First-principles data

HfNCl2* + H* → HfNCl* + HCl* step on the (100) surface of HfN with mixed Hf/N termination
functional: harmonic transition-state theory on r2SCAN+rVV10//rev-vdW-DF2
remark: the same calculation in rev-vdW-DF2 missed its lab check on barriers; the program warned about an electronic state; freeing the products takes more than this barrier; a much lower path may exist; only an estimate, as no saddle converged; a reactant or product has no intact minimum
log10 k_fwd (s⁻¹ per site, unit coverages) at 200 °C: -21.6
log10 k_fwd (s⁻¹ per site, unit coverages) at 300 °C: -15.5
log10 k_fwd (s⁻¹ per site, unit coverages) at 400 °C: -11.1

Na5Sn2 in R-3m, No. 166, r2SCAN-relaxed structure
functional: HSE06 + Boltzmann transport with a constant mean free path
remark: the same calculation in r2SCAN missed its lab check
apparent carrier density 1/(e·abs(⟨RH⟩)) at 295 K: 0.854 ×10²² cm⁻³
Hall mobility at 295 K divided by the mean free path in nm: 2.05 cm² V⁻¹ s⁻¹